Simulation summary

rhombohedral K$_{3}$Pd$_{8}$Hg (R3m), (0001) slab, same facet, different termination by r²SCAN → surface energy 0.72 J/m^2
MgRuRhIrGeSi (Pnma), (001) surface by r²SCAN → non-dissociative H$_{2}$O adsorption energy with the r2SCAN functional -0.78 eV